1. hydroxylated monoclinic HfO2(001), with 7.6 bridging OH per nm², Cl atom (in ClHf; bonded to Hf) of the adsorbed product of the step O-H* + (O)2HfCl2* → (O)3HfCl* + HCl (earlier: HfCl4 binds at O-H and loses Cl as HCl, then the grafted group loses Cl as HCl to another O-H), coverage 0.95 per nm²: r2SCAN ΔSCF on r2SCAN+rVV10 geometries (remark: not checked against measurements; the product may have lower forms) Cl 2p3/2 core-level shift (CLS) from the line of Cl bound to Hf in gas-phase HfCl$_4$ -2.55 eV, initial-state contribution to the chlorine 2p3/2 chemical shift from chlorine bonded to hafnium in HfCl$_4$ vapour -1.70 eV, final-state contribution to the Cl 2p3/2 core-level shift relative to Cl bonded to Hf in gas-phase HfCl$_4$ -0.85 eV
2. Si(100)-(2×1), with one F on each dimer atom, Cl atom (bonded to Al; Cl-Al 2.12 Å; one of 2 alike) of intact adsorbed AlCl3, coverage 0.85 per nm²: PBEsol ΔSCF on r2SCAN+rVV10 geometries (remark: not checked against measurements; at best metastable, as a reacted form is lower) Cl 2p3/2 core-level shift (CLS) from the line of Cl bound to Al in gas-phase AlCl$_3$ -1.53 eV